Calculated properties

compound	symmetry	case	theory	remark	Al 2p core-level shift relative to the perfect crystal [eV]	initial-state component of the aluminum 2p XPS chemical shift, referenced to the defect-free host [eV]	final-state relaxation contribution to the Al 2p BE shift from the perfect-lattice value [eV]
w-AlN	-	N–N defect pair (N_i–N_i), charge -2, atom: Al with 5 N at 1.77 to 2.15 Å, 1.8 Å from the defect	r2SCAN ΔSCF	such values missed their lab check, which had only other elements	-1.76	-1.69	-0.07
alpha-Al2O3	R-3c	Ga on Al's site next to interstitial H, charge +1, atom: Al with 6 O at 1.78 to 2.17 Å, 2.1 Å from the defect	r2SCAN ΔSCF	such values missed their lab check, which had only other elements	0.67	0.68	-0.01